Calculated properties

Compound	Case	Method	Remark	Mean Ru-Ru distance [Å]	Mean Ru-Zr distance [Å]	Mean Zr-Zr distance [Å]
amorphous Ru50Zr50	without spin, neighbours within 0.45 Å of the summed covalent radii	DFT (r2SCAN)	a learned potential made the glass	2.94	2.89	3.38